PbZrO4 (P2/c), (010) surface | r2SCAN+rVV10 | VBM depth below vacuum 7.28 eV
LaHfSbO6 (P312) | DD-r2SCANH with spin-orbit coupling | calculated energy band gap 6.44 eV
GaGeO3 (P-31m), substitutional N on the O site | the study of a defect (r2SCAN, against HSE06's band edges) | defect formation enthalpy at mid-gap EF under the growth conditions most favourable to the defect 2.81 eV
Bi4MgO8 (P-1) | r2SCAN | shear elastic modulus 43 GPa | elastic modulus (E) 111 GPa
V2O5 (Pnma) | G0W0 with the Bethe-Salpeter equation (from r2SCAN) (remark: estimated for the indirect exciton, with the direct one at 2.63 eV) | calculated G0W0+BSE optical gap 2.49 eV; vs experiment: V2O5 (Pmmn): band gap 2.24 eV (single crystal, semiconducting state)
MgHg4Te5 (I-4m2) | the study of doping limits (r2SCAN, against HSE06's band edges) | depth of the n-type pinning level below the bottom of the conduction band -0.58 eV | lowest Fermi level attainable by p-type doping, referenced to the VBM -0.11 eV
Ga4GeSb2Te (I-42m) | G0W0 from r2SCAN | calculated electronic energy gap Eg in the G0W0 approximation 0.91 eV
Zr19C18O (R-3) | r2SCAN | V/N 13.0 Å³/atom
BaZn2O3 (Pna21) | r2SCAN | shear elastic modulus 32 GPa | elastic modulus (E) 85 GPa
K4SiO4 (P21/c) | r2SCAN+rVV10 | formation energy per atom -2.26 eV per atom
RbZnPO4 (P21), (100) facet | r2SCAN | E_surf 0.47 J m⁻²
monoclinic wolframite ScNbO4, Cu at an interstitial site | r2SCAN | binding energy (BE) of one additional Cu atom -3.63 eV | effective volume of one added copper atom 10.2 Å^3 | Cu-induced change in net cell magnetic moment (one atom added) 1 μB
HgCd2O3 (R-3m) | r2SCANh | V/N 15.0 Å³/atom
Li4OBr2 (I4/mmm) | r2SCAN | density 3.21 g/cm³ | formation energy ΔEcp relative to the most competing phases 11 meV atom⁻¹ | cohesive energy 3.52 eV per atom
Zr5Ge2Te2 (Cmce) | r2SCAN+rVV10 | particle elongation (Gibbs–Wulff construction) 1.02 | Wulff shape flatness 2.055 | area fraction of the dominant facet family in the Wulff shape 48 % | weighted surface energy γ̄ (Wulff shape) 1.13 J m⁻² | formation energy at a particle size of 5 nm -0.747 eV per atom | particle sphericity from the Wulff construction 0.85
FeMo7(P2O7)8 (P-1) | r2SCAN+U | bulk modulus K 61 GPa
SrAg5 (P6/mmm) | r2SCAN+rVV10 | density 8.19 g/cm³ | formation energy ΔEcp relative to the most competing phases -21 meV atom⁻¹ | cohesive energy 3.13 eV per atom | electronic DOS g(EF) 0.37 per eV per atom; vs experiment: density 8.16 g/cm³ (hexagonal)
Ti5Te8 (C2/m), (31-2) facet | r2SCAN | vacuum work function 4.38 eV
Nd2ThSi4 (Immm) | r2SCAN | bulk modulus K 96 GPa
BSe (R-3m) | a fit to the RPA's screening (on r2SCAN's bands) | inverse range of the dielectric screening 1.28 Å⁻¹
black orthorhombic CsPbI3 | HSE06 | calculated energy band gap 3.23 eV
Ho2TeS2 (Immm) | r2SCAN | formation energy per atom -2.17 eV per atom
Zr4BN (P2/m) | r2SCAN | V/N 17.6 Å³/atom
Rb2Pt2Ge (I4/mmm) | optB86b-vdW | density 7.69 g/cm³ | formation energy ΔEcp relative to the most competing phases 146 meV atom⁻¹ | electronic DOS g(EF) 0.40 per eV per atom